r²SCAN+U gives Mg11Mo12O48 [P-1, No. 2] a crystallographic density D_x of 3.84 g/cc and a ΔE vs. competing phases of 57 meV per atom.
r2SCAN gives LiMgSn2Ta3WO16 [P1, No. 1] a crystallographic density D_x of 7.58 g/cc, a ΔE vs. competing phases of 55 meV per atom and a cohesive energy per atom of 6.22 eV/atom.